Simulation summary

Formula	Case	Theory	Remark	Result
elementary step N2O(ad) → NO(ad) + N(ad) on acac-modified Ir(111) (ligand density 3.1 nm⁻²)	1.61 nm² cell, acac: acetylacetonate	RPBE//rev-vdW-DF2	an adsorbed state may be short-lived; the layer has a lower arrangement that the search missed; the barrier may be far too high, as the path may not begin at the reactant's lowest pose; the search may have missed a lower arrangement of the layer; the reactant is unbound in this method, so this means little	activation barrier from the adsorbed reactant 0.70 eV
CH3NCCH* → CH2NCCH* + H*, Al/Cu-terminated θ-CuAl2(101)	-	RPBE//rev-vdW-DF2	-	activation barrier from the adsorbed reactant 1.11 eV
the reaction Si2H6* → 2 SiH3* on Si-terminated tetragonal MoSi2(112) precovered with 3.6 (Cp) per nm²	1.65 nm² cell	optB88-vdW//rev-vdW-DF2	the same calculation in rev-vdW-DF2 missed its lab check on clean surfaces' barriers; the barrier may be too high, as the path starts above the reactants' lowest state; the layer rearranges into a higher form than its reference, and a lower one may exist; the search may have missed a lower arrangement of the layer	activation barrier from the adsorbed reactant 1.67 eV; energy of the transition state relative to the gas-phase reactant 1.23 eV
the reaction Si2Cl6* → SiCl2SiCl3* + Cl* on Si-terminated PtSi(011) (axes b < a < c) precovered with 3.8 PF3 per nm²	1.58 nm² cell	rev-vdW-DF2	this method missed its lab check on clean surfaces' barriers; the layer has a lower arrangement that the search missed; the surface itself rearranges; DFT didn't follow the whole path	activation barrier from the adsorbed reactant 0.84 eV; energy of the transition state relative to the gas-phase reactant 0.37 eV
breakup of surface-bound SiBr2I into an adsorbed SiBrI fragment and one bromine adatom on the scandium/silicon-terminated (010) face of ScSi (c the shortest axis, b the longest)	-	rev-vdW-DF2	this method missed its lab check; further bonds break past the saddle	activation barrier from the adsorbed reactant 0.05 eV
surface reaction Zr(CH2)(CH3)* → Zr(CH3)* + CH2* over Al-terminated D0_23-ZrAl3(110)	-	RPBE//rev-vdW-DF2	the saddle has no imaginary mode on a rigid slab	activation barrier from the adsorbed reactant 0.88 eV
reaction TaH3(NH3)Cp2* → TaH2(NH3)Cp2* + H* on N-terminated ε-TaN(10-11)	-	optB88-vdW//rev-vdW-DF2	the same calculation in rev-vdW-DF2 missed its lab check; an adsorbate's ring lies on the surface, and has nearly left its metal; a lower path, on which other bonds change too, may exist	activation barrier from the adsorbed reactant 0.44 eV
decomposition of chemisorbed or physisorbed N(CH3)2 to surface-bound CH3NCH2 and H on Al/Ru-terminated RuAl(110)	-	optB88-vdW//rev-vdW-DF2	the same calculation in rev-vdW-DF2 missed its lab check	activation barrier from the adsorbed reactant 0.36 eV